Simulation summary

At the r²SCAN level, Ba4PtAg2 [#12] shows a N(EF) including spin-orbit coupling of 0.58 per eV per atom.
At the r²SCAN level, Y4RhBi [#11] shows a N(EF) including spin-orbit coupling of 0.73 per eV per atom.
According to r²SCAN, KPdPu2S4 [#63] has a N(EF) including spin-orbit coupling of 0.79 per eV per atom.
At the r²SCAN level, Ca2Rh3PtGe4 [#115] shows a N(EF) including spin-orbit coupling of 0.57 per eV per atom.
According to r²SCAN, La2ZrPt4Ge3 [#115] has a N(EF) including spin-orbit coupling of 0.62 per eV per atom.
According to r²SCAN, Ti3Ni2Pd2Sb4 [Pm] has a N(EF) including spin-orbit coupling of 0.24 per eV per atom.
At the r²SCAN level, ordered Ta2.5Nb0.5Sb [#115] shows a N(EF) including spin-orbit coupling of 0.26 per eV per atom.
According to r²SCAN, Mg2RhPt [#123] has a N(EF) including spin-orbit coupling of 0.32 per eV per atom and an E_coh with spin-orbit coupling of 4.14 eV per atom.
According to r²SCAN, Ru2PtAl3 [#65] has a N(EF) including spin-orbit coupling of 0.20 per eV per atom and an E_coh with spin-orbit coupling of 5.62 eV per atom.
According to r²SCAN+rVV10, Y4SiTe3 [#13] has a N(EF) including spin-orbit coupling of 0.36 per eV per atom.
At the r²SCAN level, Au2CuGa [#123] shows a N(EF) including spin-orbit coupling of 0.27 per eV per atom.
According to r²SCAN, Ca2IrGa3 [#194] has a N(EF) including spin-orbit coupling of 0.38 per eV per atom.